Calculated properties

1. hydrogenated a-SiCN containing 39 atom % H (Si<sub>36</sub>N<sub>22</sub>C<sub>28</sub>H<sub>54</sub> supercell), reaction Si-C + H2S → Si-SH + H-C of one molecule with one Si-C bond, one typical scissile bond of 1.85 Å, first coordination shell of the attacked Si: 1 H, 1 N, 2 C, of the leaving C: 1 H, 3 Si at 106°, 110° and 116° from the bond: r²SCAN on r²SCAN+rVV10 geometries (remark: not checked against measurements; the glass is a bond-switching model) energy of the molecule beside the bond before it reacts (relative to the free gas and the empty glass) 0.11 eV
2. hydrogenated a-SiCN containing 21 atom % H (Si<sub>46</sub>N<sub>32</sub>C<sub>26</sub>H<sub>28</sub> supercell), reaction Si-H + HF → Si-F + H2 of one molecule with one Si-H bond, at one 1.49 Å bond picked as typical, with the attacked Si bonded to H at 1.49, N at 1.80, C at 1.88 and C at 1.96 Å, and the leaving H to 1 Si: r²SCAN on r²SCAN+rVV10 geometries (remark: not checked against measurements; the glass is a bond-switching model; this glass's gap and easiest reactions may be those of defects) energy of the molecule beside the bond before it reacts (relative to the free gas and the empty glass) -0.40 eV
3. organosilicate glass (SiCOH) with CH3/Si = 2/3 (Si<sub>27</sub>C<sub>18</sub>O<sub>45</sub>H<sub>54</sub> model), reaction Si-CH3 + CH3OH → Si-OCH3 + CH4 of one molecule with one Si-CH3 bond, single typical site: bond length 1.83 Å, Si under attack with 3 O and 1 C neighbors, departing C with 3 H and 1 Si neighbors and angles to the bond of 109°, 111° and 112°: PBE0-D3(BJ) on r²SCAN+rVV10 geometries (remark: not checked against measurements; the glass is a bond-switching model) energy of the molecule beside the bond before it reacts (relative to the free gas and the empty glass) -0.39 eV
4. hydrogenated amorphous silicon carbide (SiC:H) with 42% H (modelled as Si40C44H60), reaction Si-H + NH3 → Si-NH2 + H2 of one molecule with one Si-H bond, at one 1.5 Å bond picked for a low product, with the attacked Si bonded to 1 H and 3 C, and the leaving H to 1 Si: PBE0-D3(BJ) on r²SCAN+rVV10 geometries (remark: not checked against measurements; the glass is a bond-switching model; other bonds change too) energy of the molecule beside the bond before it reacts (relative to the free gas and the empty glass) 0.57 eV